DFT results

At the harmonic transition-state theory on RPBE//rev-vdW-DF2 level, the elementary step MoF3* → MoF2* + F* on Si-terminated MoSi2(10-11) (hexagonal phase) (remark: the saddle has no imaginary mode on a rigid slab; the barrier may be too low, as DFT didn't follow the whole path; the barrier may be far too high, as the path may not begin at the reactant's lowest pose; the path may not begin at the reactant's pose) shows a log10 of the reverse rate coefficient in s⁻¹ per surface site at 300 °C, for unit coverages of the reacting species of 3.1.
According to harmonic transition-state theory on RPBE//rev-vdW-DF2, the dissociation of adsorbed SiH4 into adsorbed SiH3 and H on (CH3)3CN-precovered Mo(110) (1.7 (CH3)3CN per nm²) (surface cell area 1.75 nm²) (remark: an adsorbed state may be short-lived; no saddle was found on the path) has a log10 of the reverse rate coefficient in s⁻¹ per surface site at 300 °C, for unit coverages of the reacting species of 9.9.
At the harmonic transition-state theory on optB88-vdW//rev-vdW-DF2 level, TiI4* decomposition to TiI3* + I* on the Si termination of C49-TiSi2(021) in the a < c < b cell setting (remark: the same calculation in rev-vdW-DF2 missed its lab check on barriers; the saddle has no imaginary mode on a rigid slab; the surface itself rearranges; it probably has a faster way to split) shows a log10 of the reverse rate coefficient in s⁻¹ per surface site at 300 °C, for unit coverages of the reacting species of 6.8 and a log10 γ at 300 °C, γ = reaction probability per gas-surface collision of 0.0.
At the harmonic transition-state theory on rev-vdW-DF2 level, RuH2(PF3)3(a) → RuH2(PF3)2(a) + PF3(a) on the ruthenium (0001) surface (remark: this method missed its lab check on barriers; a ligand is bound by another atom than usual; an earlier saddle may be higher) shows a log10 of the reverse rate coefficient in s⁻¹ per surface site at 300 °C, for unit coverages of the reacting species of 8.4.
At the harmonic transition-state theory on RPBE//rev-vdW-DF2 level, loss of one H atom from adsorbed CH2NH2 to the surface, forming CHNH2* and H*, on Si-terminated TaSi2(10-12) (remark: the surface itself rearranges) shows a log10 of the reverse rate coefficient in s⁻¹ per surface site at 300 °C, for unit coverages of the reacting species of 6.4.
According to harmonic transition-state theory on r²SCAN+rVV10//rev-vdW-DF2, the reaction Al(C2H5)2* + TiF4* → Al(C2H5)2F* + TiF3* on Al-terminated γ-TiAl(110) (remark: the same calculation in rev-vdW-DF2 missed its lab check on barriers; the energy of spin polarization is rev-vdW-DF2's; the slab's lower magnetic state isn't used; a reactant or product has no intact minimum) has a log10 of the reverse rate coefficient in s⁻¹ per surface site at 300 °C, for unit coverages of the reacting species of 12.2.
At the harmonic transition-state theory on r²SCAN+rVV10//rev-vdW-DF2 level, the surface reaction HCOOH* + Cl* ⟶ HCOO* + HCl* on the Ir(111) slab (remark: the same calculation in rev-vdW-DF2 missed its lab check on barriers; a lower minimum than the products' lies just after the saddle) shows a log10 of the reverse rate coefficient in s⁻¹ per surface site at 300 °C, for unit coverages of the reacting species of 13.1.
At the harmonic transition-state theory on rev-vdW-DF2 level, *AlHF2 → *AlF2 + *H on the Al/Co-terminated CoAl(110) facet (remark: this method missed its lab check on barriers) shows a log10 of the reverse rate coefficient in s⁻¹ per surface site at 300 °C, for unit coverages of the reacting species of 12.1 and a log10 γ at 300 °C, γ = reaction probability per gas-surface collision of 0.0.